Computed values

| Crystal | Space group | Method | Result | experiment |
|---|---|---|---|---|
| potassium iodide (KI) | P6₃/mmc, hexagonal | GGA-PBE | ΔE_f -1.5 eV/atom | KI (NaCl type, Fm-3m): formation enthalpy = -78.3 kcal/mol, or -1.7 eV/atom (298 K) |
| hafnium tantalum boride (Hf₂TaB₆) | P6/mmm, hexagonal | GGA-PBE | shear modulus G 223 GPa; E-modulus 523 GPa | - |
| Ti₃BC | R-3m, rhombohedral | r²SCAN | compression modulus 155 GPa | - |
| VBrCl | Pbcm, orthorhombic | r²SCAN+U+rVV10 | average volume per atom 24 Å3/atom | - |
| radium strontium bismuth oxide (Ra₄Sr₂Bi₂O₁₁) | I4/mmm, tetragonal | r²SCAN | ΔE_f -2.3 eV/atom | - |
| sodium aluminum fluoride (Na₂Al₃F₁₁) | Cmcm, orthorhombic | r²SCAN+rVV10 | shear modulus G 30 GPa; E-modulus 78 GPa | - |
| silver bismuth sulfide (Ag₅BiS₄) | Cmc2₁, orthorhombic | r²SCAN+D4 | average volume per atom 21 Å3/atom | - |
| intermetallic CsBaBi | P4/nmm, tetragonal | GGA-PBE | magnetization M 0.0 μ_B/atom | - |
| rubidium manganese arsenide (RbMn₄As₃) | R3m, rhombohedral | r²SCAN+rVV10 | magnetization M 0.0 μ_B/atom | - |
| FeSn(BO3)2 | R-3 | r²SCAN+U | ΔE_f -2.3 eV/atom | - |
| Ca2PdHg | Fm-3m | GGA-PBE | crystal density 6.50 g/cc; energy relative to the most stable decomposition products 47 meV atom⁻¹; cohesive energy of the solid 2.50 eV/atom; Fermi-level density of states 0.75 per eV per atom | - |
| sodium osmium tantalum oxide (Na₂OsTaO₆) | C2/m, monoclinic | r²SCAN+rVV10 | largest local moment 1.21 Bohr magnetons; volume magnetization μ_0M 0.00 T; absolute DOS spin polarization at E_F 0.0 %; energy gain of the FM state over the most stable alternative spin configuration -177 meV per magnetic atom | - |